Simulation summary

r²SCAN+rVV10 predicts that In2AsP (P-4m2) (temperature: 300) has a max. principal κ<sub>L</sub> (300 K, BTE, r2SCAN) of 38.97 W/m-K, a lattice contribution to the thermal conductivity at 300 K (directional average, single isotope per element, r2SCAN + BTE) of 38.12 W/m-K, a 4ph scattering rate Γ<sub>4ph</sub> normalised by the total rate for heat-carrying modes at 300 K (BTE with r2SCAN force constants) of 33.0 %, a mean free path above which phonons carry half of the heat at 300 K (Boltzmann transport, r²SCAN) of 927.9 nm, a κ<sub>ph</sub>,a (300 K, r2SCAN BTE) of 38.97 W/m-K and a b-axis lattice thermal conductivity at 300 K from the Boltzmann transport equation with r2SCAN of 38.97 W/m-K.
r²SCAN predicts that Ag2AuGe2Si3P6 (I-42m) has a modulus of rigidity (G) of 46 GPa and a Young's modulus E of 116 GPa.